Computed values

Crystal  Case  Theory  Remark  Result
amorphous CaMgSi2O6  reaction Mg-O + H2O → Mg-OH + H-O of one molecule with one Mg-O bond, at one 2.01 Å bond picked as typical, with the attacked Mg bonded to 6 O, and the leaving O to 1 Si, 2 Mg and 1 Ca at angles of 100°, 110° and 126° to the bond  r²SCAN on r²SCAN+rVV10 geometries  the same calculation in r2SCAN+rVV10 missed its lab check on reaction energies; a learned potential made the glass; other bonds change too; the search is unsure in glasses with a metal; the attacked bond doesn't fully break  reaction energy (from the free gas and the empty glass, negative if favourable) 0.90 eV
near-interface Si vacancy in a pseudomorphic Si0.75Ge0.25/Si(001) heterostructure  0.7 Å into the Si0.75Ge0.25 from interface 1, at a site bonded to 1 Ge + 3 Si, Fermi level at the VBM of Si0.75Ge0.25, against Si  DFT-r2SCAN  one site in one model; not checked against measurements  formation energy (charge +2) 4.11 eV; formation energy (charge +1) 3.85 eV; formation energy (charge 0) 3.64 eV; formation energy (charge -1) 3.90 eV; formation energy (charge -2) 4.36 eV